Calculated properties

Calculations on a germanium substitutional on tellurium in CdI2-type HfTe2 (1 out of 18) with r2SCAN+D3(BJ) (remark: doubtful) yield a density of states within about 0.4 eV of the Fermi level of 0.255 states/eV per atom.